a-InGaZnO4 (cooling rate 270 K/ps), H atom (neighbours Ga at 1.68 Å (which has 4 O), Zn at 1.97 Å (3 O); nearest O at 2.50 and 2.67 Å) at an O vacancy holding one H (charge -1; as H on metal; the missing O was bonded to 1 In, 1 Ga and 2 Zn; nearest metals Ga at 1.9 Å, In at 2.2 Å, Zn at 2.2 Å, Zn at 2.7 Å and Zn at 3.6 Å)
functional: LAK on r2SCAN geometries
remark: such values missed their lab check, which had only other elements; a learned potential made the glass; it may ionize in a larger cell; metals trap two of the electrons, and in HSE06 such forms are almost never as stable as charge +1
quadrupolar coupling C_Q(²H): 0.052 MHz
electric field gradient asymmetry parameter: 0.13

amorphous SiO2 with 4.1 OH/nm², reaction O-H* + Hf(MeCp)2Me(OMe) → O-Hf(MeCp)2(OMe)* + CH4 (Hf(MeCp)2Me(OMe) = methoxo(methyl)bis(methylcyclopentadienyl)hafnium), supercell area of 1.45 nm²
functional: rev-vdW-DF2//r2SCAN+rVV10
remark: r2SCAN+rVV10 missed its lab check on barriers; a lower path may exist; one patch of a glass that a learned potential made; the reference surface relaxed to a lower form; the slab has a lower form
activation barrier from the adsorbed state: 0.73 eV
apparent activation energy relative to the separated reactants: -0.72 eV